Calculated properties

PBE+D3(BJ) run on δ′-LiAl3 (111) surface [Pm-3m], 20.9 Å film (remark: doubtful: it includes the strain energy of another functional's geometry) finished: surface formation energy = 1.15 J m⁻²